Simulation summary

ωB97X-D3(BJ) predicts that the initial complex formed between MoO2F2 and H2O2 in the gas phase before protolytic cleavage to MoO2(OOH)F and HF (singlet) has a scissile Mo–F bond distance of 1.88 Å, a Mayer bond index of the Mo-F bond that the reaction cleaves of 0.76, a scissile H–O bond distance of 0.97 Å, a Mayer bond index of the H-O bond that the reaction cleaves of 0.94, a molybdenum–oxygen distance for the bond that the reaction forms of 2.34 Å and a Mayer bond index of the Mo-O bond that the reaction creates of 0.32.
ωB97X-D3(BJ) predicts that the gas-phase formation of MoF4 and HCl from MoClF3 and HF by protonolysis has a newly formed Mo–F bond distance in product 1 of 1.85 Å, a first-product Mayer bond order for the newly created Mo–F bond of 0.87, a Hirshfeld charge of Mo in the first product of 1.01 e, an interatomic distance R(H-Cl) of the newly created bond in the second product of 1.28 Å and a H-Cl Mayer BO (bond formed, product 2) of 0.99.